First-principles data

formula & theory & result \\
\hline
P63mc GaN(10-10) on P42/nmc HfO2(101), fit 2 & r2SCAN+rVV10 & work of separation 1.62 J/m²; minimum distance across the interface d_min 1.92 Å; interface dipole potential step ΔV 0.190 eV \\
tetragonal Ga2AsP(100) [zincblende (110)] deposited on trigonal BaMg2As2(0001) & r2SCAN+rVV10 with HSE06 band edges & barrier height for holes going from the film to the substrate 0.270 eV; barrier height for electrons going from the substrate to the film 0.456 eV \\
monolayer MoTeSe stacked on monolayer MoTe2 & r2SCAN+rVV10 & binding energy Eb 17.4 meV/Å²; interfacial distance 3.68 Å; potential step due to the interface dipole 0.107 eV \\
orthorhombic PbZrO3(100) grown on cubic InSb(110) & r2SCAN+rVV10 & work of separation 0.361 J/m²; minimum distance across the interface d_min 2.21 Å; interface dipole potential step ΔV -0.228 eV \\